Task: estimate the r2SCAN+D3(BJ) result for NaBaTa2O6 (space group Cmmm).
Answer: density of states within about 0.4 eV of the Fermi energy 0.172 states/eV per atom

Q: What does r2SCAN+rVV10 give for Ti2Ni3 (space group Cmcm)?
A: The density of states within about 0.4 eV of the Fermi energy is 0.704 states/eV per atom.

Q: What does r²SCAN give for CuPd7Ag10 (space group P1) (far pair)?
A: The density of states within about 0.4 eV of the Fermi energy is 0.331 states/eV per atom.

Q: What does r2SCAN-L give for substitutional platinum on the silver site in AgTaS3 (space group Cmcm) (1-in-6 replacement)?
A: The density of states within about 0.4 eV of the Fermi energy is 0.184 states/eV per atom.

Task: estimate the r²SCAN result for Mo2Ir3Pt3 (space group Pm).
Answer: density of states within about 0.4 eV of the Fermi energy 0.951 states/eV per atom and enthalpy of mixing ΔH_mix from the P63/mmc end members MoIr3 and MoPt3 73.63 meV per atom

Task: estimate the HSE12 result for a neutral germanium vacancy (next to 3 Pd) in La2PdCuGe2 (space group P-6m2) (periodic cell with 24 atoms) (remark: doubtful: the cell's symmetry or starting geometry may have kept it from a lower structure).
Answer: density of states within about 0.4 eV of the Fermi energy 0.289 states/eV per atom

Q: What does r2SCAN+rVV10 give for substitutional ruthenium on the tantalum site in tantalum disulfide (space group R-3m) (12.5% Ru-doped)?
A: The density of states within about 0.4 eV of the Fermi energy is 0.348 states/eV per atom.

Task: estimate the r2SCAN+SOC result for ordered Hf0.75Zr0.25C (space group P4/mmm).
Answer: density of states within about 0.4 eV of the Fermi energy 0.124 states/eV per atom

Task: estimate the HSE result for substitutional hafnium on the yttrium site (next to 2 Al and 6 Zn) in Y4Zn3Al (space group Pmmm) (1-in-16 replacement).
Answer: density of states within about 0.4 eV of the Fermi energy 0.557 states/eV per atom

Task: estimate the GGA-PBEsol result for Ti2Pt3Cu3 (space group R32).
Answer: density of states within about 0.4 eV of the Fermi energy 0.402 states/eV per atom

Task: estimate the GGA-PBEsol result for substitutional cobalt on the rhodium site in Ru5Rh2Al7 (space group P2/m) (1-in-4 replacement).
Answer: density of states within about 0.4 eV of the Fermi energy 0.637 states/eV per atom

Task: estimate the r²SCAN result for Cu3Pd3In2SnSb (space group Pm).
Answer: density of states within about 0.4 eV of the Fermi energy 0.289 states/eV per atom and enthalpy of mixing ΔH_mix from the Pmm2 end members Cu6In2SnSb and Pd6In2SnSb -54.73 meV per atom

Q: What does r2SCAN+D3(BJ)-ATM give for substitutional tin on the magnesium site in MgTiGa2 (space group P4/mmm) (1-in-8 replacement)?
A: The density of states within about 0.4 eV of the Fermi energy is 0.424 states/eV per atom.

Q: What does BLYP give for Nb2IrRh (space group P4/mmm)?
A: The density of states within about 0.4 eV of the Fermi energy is 0.848 states/eV per atom.

Task: estimate the HISS result for a neutral molybdenum vacancy in Ta3Mo (space group P4/nmm) (periodic cell with 32 atoms).
Answer: density of states within about 0.4 eV of the Fermi energy 0.837 states/eV per atom

Q: What does r²SCAN give for Ti2NiPd (space group Cmmm)?
A: The density of states within about 0.4 eV of the Fermi energy is 1.201 states/eV per atom.

Task: estimate the GGA-PBEsol result for a neutral yttrium vacancy in MgY2Pd3Al4 (space group P-4m2) (periodic cell with 40 atoms).
Answer: density of states within about 0.4 eV of the Fermi energy 0.572 states/eV per atom

Q: What does r²SCAN give for Nb2VC2 (space group P4/mbm)?
A: The density of states within about 0.4 eV of the Fermi energy is 0.449 states/eV per atom, the modulus of rigidity (Hill average) is 157.7 GPa, the Hill-averaged Young's modulus is 398.8 GPa, the C11 is 491.2 GPa, the C12 is 179.8 GPa and the C13 is 176.0 GPa.

Task: estimate the GGA-PBEsol result for substitutional silicon on the aluminum site (next to 8 Al, 1 Mo, 1 Ti and 2 W) in TiWMoAl9 (space group Fmm2) (1-in-27 replacement).
Answer: density of states within about 0.4 eV of the Fermi energy 0.385 states/eV per atom

Task: estimate the r²SCAN result for Sc4Pd2NiZn (space group R-3m).
Answer: density of states within about 0.4 eV of the Fermi energy 0.666 states/eV per atom

Q: What does r²SCAN give for Ba8RhAu4 (space group R-3m)?
A: The density of states within about 0.4 eV of the Fermi energy is 0.717 states/eV per atom.

Q: What does r²SCAN give for O substituting for C in ZrTaAlC (space group P63mc) (25% O)?
A: The density of states within about 0.4 eV of the Fermi energy is 0.306 states/eV per atom.

Q: What does MS0 give for a neutral gadolinium vacancy in Mg3Gd (space group Fm-3m) (periodic cell with 32 atoms) (remark: not the ground state; doubtful)?
A: The density of states within about 0.4 eV of the Fermi energy is 0.453 states/eV per atom, the spin polarization near the Fermi level is -2.79 %, the total spin moment ms of the cell is 37.53 Bohr magnetons and the maximum atom-resolved spin moment is 7.240 Bohr magnetons.

Task: estimate the BEEF-vdW result for HfNi2Si2 (space group I4/mmm).
Answer: density of states within about 0.4 eV of the Fermi energy 0.541 states/eV per atom